Crystal, Symmetry, Method, Result
Y₃As₂Te, No. 164, r²SCAN+rVV10, Y 4d electron count per atom (filled states) 2.0; As 4s electron count per atom (filled states) 1.5; normalized first moment of the occupied As 4s projected density of states about E_F -11.26 eV; As 4p electron count per atom (filled states) 4.0; normalized first moment of the occupied As 4p projected density of states about E_F -3.19 eV; Te 5s electron count per atom (filled states) 1.6
Al₈YLa₃, No. 160, r2SCAN, La 5d electron count per atom (filled states) 2.4; normalized first moment of the occupied La 5d projected density of states about E_F -2.07 eV; La 4f electron count per atom (filled states) 0.2; normalized first moment of the occupied La 4f projected density of states about E_F -1.35 eV; Y 4d electron count per atom (filled states) 2.1; normalized first moment of the occupied Y 4d projected density of states about E_F -1.85 eV
Al₂ZnCr, No. 139, r2SCAN, Cr 3d electron count per atom (filled states) 5.3; normalized first moment of the occupied Cr 3d projected density of states about E_F -1.92 eV; Zn 3d electron count per atom (filled states) 9.9; normalized first moment of the occupied Zn 3d projected density of states about E_F -7.71 eV; Al 3p electron count per atom (filled states) 2.6; normalized first moment of the occupied Al 3p projected density of states about E_F -3.90 eV
Ag5ZnGa, P4/mmm, r2SCAN, Ag 4d electron count per atom (filled states) 9.8; normalized first moment of the occupied Ag 4d projected density of states about E_F -5.02 eV; Zn 3d electron count per atom (filled states) 10; normalized first moment of the occupied Zn 3d projected density of states about E_F -7.76 eV; Ga 4s electron count per atom (filled states) 1.5; normalized first moment of the occupied Ga 4s projected density of states about E_F -6.27 eV
CoIr2, P-3m1, r2SCAN, Co 3d electron count per atom (filled states) 7.6; normalized first moment of the occupied Co 3d projected density of states about E_F -2.71 eV; Ir 5d electron count per atom (filled states) 7.9; normalized first moment of the occupied Ir 5d projected density of states about E_F -3.78 eV
EuBa₂O₄, No. 139, r2SCAN, Ba 5p electron count per atom (filled states) 5.9; normalized first moment of the occupied Ba 5p projected density of states about E_F -11.39 eV; Eu 5d electron count per atom (filled states) 1.5; normalized first moment of the occupied Eu 5d projected density of states about E_F -2.66 eV; Eu 4f electron count per atom (filled states) 6.2; normalized first moment of the occupied Eu 4f projected density of states about E_F -1.08 eV
AuY₂Si₂, No. 12, r2SCAN, Y 4d electron count per atom (filled states) 2.2; normalized first moment of the occupied Y 4d projected density of states about E_F -2.55 eV; Au 5d electron count per atom (filled states) 9.5; normalized first moment of the occupied Au 5d projected density of states about E_F -5.82 eV; Si 3p electron count per atom (filled states) 3.1; normalized first moment of the occupied Si 3p projected density of states about E_F -3.30 eV
ThAgTlSe₃, No. 63, r²SCAN+rVV10, "Th 5f electron count per atom (filled states) 0.6; thorium 5f band centre (filled states only, valence band top at zero) -1.18 eV; Se 4p electron count per atom (filled states) 4.5; selenium 4p band centre (filled states only, valence band top at zero) -2.03 eV"
L11 AgPt, No. 166, r2SCAN, Pt 5d electron count per atom (filled states) 9.1; normalized first moment of the occupied Pt 5d projected density of states about E_F -2.83 eV; Ag 4d electron count per atom (filled states) 9.9; normalized first moment of the occupied Ag 4d projected density of states about E_F -4.50 eV
Cu₄Y₂GeSi₃, No. 115, r2SCAN, Ge 4p electron count per atom (filled states) 3.1; normalized first moment of the occupied Ge 4p projected density of states about E_F -4.13 eV; Si 3p electron count per atom (filled states) 3.2; normalized first moment of the occupied Si 3p projected density of states about E_F -3.48 eV
Ga₃Ti₄Zr₂N₃, No. 15, r2SCAN, Zr 4d electron count per atom (filled states) 2.8; normalized first moment of the occupied Zr 4d projected density of states about E_F -2.77 eV; Ti 3d electron count per atom (filled states) 2.7; normalized first moment of the occupied Ti 3d projected density of states about E_F -2.70 eV; Ga 4s electron count per atom (filled states) 1.1; normalized first moment of the occupied Ga 4s projected density of states about E_F -7.01 eV
Pt₉PdNi₂, No. 123, r2SCAN, Ni 3d electron count per atom (filled states) 8.6; normalized first moment of the occupied Ni 3d projected density of states about E_F -2.43 eV; Pd 4d electron count per atom (filled states) 9.2; normalized first moment of the occupied Pd 4d projected density of states about E_F -2.85 eV; Pt 5d electron count per atom (filled states) 8.9; normalized first moment of the occupied Pt 5d projected density of states about E_F -3.50 eV
HgPt₄Yb, No. 216, r2SCAN, Yb 5d electron count per atom (filled states) 2.3; normalized first moment of the occupied Yb 5d projected density of states about E_F -3.53 eV; Yb 4f electron count per atom (filled states) 13.4; normalized first moment of the occupied Yb 4f projected density of states about E_F -0.80 eV; Pt 5d electron count per atom (filled states) 9.0; normalized first moment of the occupied Pt 5d projected density of states about E_F -3.14 eV
MoNi6Zn, P4/mmm, r2SCAN, Mo 4d electron count per atom (filled states) 5.4; normalized first moment of the occupied Mo 4d projected density of states about E_F -3.88 eV; Ni 3d electron count per atom (filled states) 8.9; normalized first moment of the occupied Ni 3d projected density of states about E_F -2.22 eV; Zn 3d electron count per atom (filled states) 10; normalized first moment of the occupied Zn 3d projected density of states about E_F -7.44 eV
GdSeO₃Cl, No. 62, r2SCAN, "Gd 5d electron count per atom (filled states) 1.2; gadolinium 5d band centre (filled states only, valence band top at zero) -2.61 eV; Gd 4f electron count per atom (filled states) 7.1; gadolinium 4f band centre (filled states only, valence band top at zero) -2.54 eV; Se 4p electron count per atom (filled states) 2.1; selenium 4p band centre (filled states only, valence band top at zero) -4.54 eV"
C₂H₈Fe₂N₈O₇S₄, No. 2, r²SCAN+rVV10, "Fe 3d electron count per atom (filled states) 6.4; iron 3d band centre (filled states only, valence band top at zero) -1.94 eV; C 2p electron count per atom (filled states) 1.9; carbon 2p band centre (filled states only, valence band top at zero) -6.46 eV; O 2p electron count per atom (filled states) 4.3; oxygen 2p band centre (filled states only, valence band top at zero) -5.23 eV"
Sr2Pt4GeAs3, P-4m2, r2SCAN, As 4s electron count per atom (filled states) 1.7; normalized first moment of the occupied As 4s projected density of states about E_F -11.82 eV; As 4p electron count per atom (filled states) 3.7; normalized first moment of the occupied As 4p projected density of states about E_F -4.35 eV
V2FeCo, P4/mmm, r2SCAN, V 3d electron count per atom (filled states) 4.0; normalized first moment of the occupied V 3d projected density of states about E_F -2.21 eV; Fe 3d electron count per atom (filled states) 6.8; normalized first moment of the occupied Fe 3d projected density of states about E_F -2.71 eV; Co 3d electron count per atom (filled states) 7.7; normalized first moment of the occupied Co 3d projected density of states about E_F -2.71 eV
V₄CrSe₈, No. 216, r2SCAN, Cr 3d electron count per atom (filled states) 4.7; normalized first moment of the occupied Cr 3d projected density of states about E_F -1.93 eV; V 3d electron count per atom (filled states) 3.7; normalized first moment of the occupied V 3d projected density of states about E_F -2.22 eV; Se 4p electron count per atom (filled states) 4.5; normalized first moment of the occupied Se 4p projected density of states about E_F -3.28 eV
In₄AuPdSr₂, No. 38, r2SCAN, In 5p electron count per atom (filled states) 2.4; normalized first moment of the occupied In 5p projected density of states about E_F -2.55 eV
Pd7SnBi2P2, I4/mmm, r2SCAN, Pd 4d electron count per atom (filled states) 9.2; normalized first moment of the occupied Pd 4d projected density of states about E_F -3.55 eV; Sn 5s electron count per atom (filled states) 1.4; normalized first moment of the occupied Sn 5s projected density of states about E_F -7.89 eV; Sn 5p electron count per atom (filled states) 2.6; normalized first moment of the occupied Sn 5p projected density of states about E_F -4.31 eV
Mn₂Mg₃Y₄, No. 10, r2SCAN, Y 4d electron count per atom (filled states) 2.5; normalized first moment of the occupied Y 4d projected density of states about E_F -1.21 eV; Mn 3d electron count per atom (filled states) 5.5; normalized first moment of the occupied Mn 3d projected density of states about E_F -2.91 eV
Ca₆Sb₂PS, No. 14, r²SCAN+rVV10, Sb 5s electron count per atom (filled states) 1.8; normalized first moment of the occupied Sb 5s projected density of states about E_F -9.54 eV; Sb 5p electron count per atom (filled states) 4.9; normalized first moment of the occupied Sb 5p projected density of states about E_F -2.61 eV; P 3p electron count per atom (filled states) 5.0; normalized first moment of the occupied P 3p projected density of states about E_F -2.75 eV
Zr3Au4Ge2, P-62m, r2SCAN, Zr 4d electron count per atom (filled states) 3.1; normalized first moment of the occupied Zr 4d projected density of states about E_F -2.60 eV; Au 5d electron count per atom (filled states) 9.6; normalized first moment of the occupied Au 5d projected density of states about E_F -5.43 eV; Ge 4s electron count per atom (filled states) 1.4; normalized first moment of the occupied Ge 4s projected density of states about E_F -9.81 eV
WCuO₄, No. 2, r²SCAN+U, "Cu 3d electron count per atom (filled states) 9.1; copper 3d band centre (filled states only, valence band top at zero) -3.09 eV; W 5d electron count per atom (filled states) 3.0; tungsten 5d band centre (filled states only, valence band top at zero) -4.20 eV; O 2p electron count per atom (filled states) 4.9; oxygen 2p band centre (filled states only, valence band top at zero) -2.71 eV"
Cu2CdMnS4, I-42m, r2SCAN, S 3p electron count per atom (filled states) 5.0; normalized first moment of the occupied S 3p projected density of states about E_F -3.36 eV
Al₈Au₄YSi, No. 139, r2SCAN, Si 3p electron count per atom (filled states) 3.2; normalized first moment of the occupied Si 3p projected density of states about E_F -3.77 eV
Sc₆AsSe₃S₂, No. 12, r2SCAN, Sc 3d electron count per atom (filled states) 1.9; normalized first moment of the occupied Sc 3d projected density of states about E_F -3.32 eV; As 4s electron count per atom (filled states) 1.5; normalized first moment of the occupied As 4s projected density of states about E_F -11.90 eV; As 4p electron count per atom (filled states) 4.1; normalized first moment of the occupied As 4p projected density of states about E_F -3.63 eV
RaSi₆ON₈, No. 44, r2SCAN, "Si 3p electron count per atom (filled states) 1.1; silicon 3p band centre (filled states only, valence band top at zero) -5.13 eV; O 2p electron count per atom (filled states) 5.2; oxygen 2p band centre (filled states only, valence band top at zero) -4.76 eV; N 2p electron count per atom (filled states) 4.6; nitrogen 2p band centre (filled states only, valence band top at zero) -3.48 eV"
CdMgGe₂P₄, No. 82, r2SCAN, "Cd 4d electron count per atom (filled states) 10; cadmium 4d band centre (filled states only, valence band top at zero) -8.21 eV; Ge 4s electron count per atom (filled states) 1.3; germanium 4s band centre (filled states only, valence band top at zero) -9.76 eV; Ge 4p electron count per atom (filled states) 2.4; P 3p electron count per atom (filled states) 4.1"
Al₂SiS, No. 122, r2SCAN, "Al 3p electron count per atom (filled states) 1.7; Si 3p electron count per atom (filled states) 3.3; silicon 3p band centre (filled states only, valence band top at zero) -1.63 eV; S 3p electron count per atom (filled states) 4.6; sulfur 3p band centre (filled states only, valence band top at zero) -4.49 eV"
LaY6In, P4/mmm, r2SCAN, In 5s electron count per atom (filled states) 1.2; normalized first moment of the occupied In 5s projected density of states about E_F -5.54 eV; In 5p electron count per atom (filled states) 2.6; normalized first moment of the occupied In 5p projected density of states about E_F -1.62 eV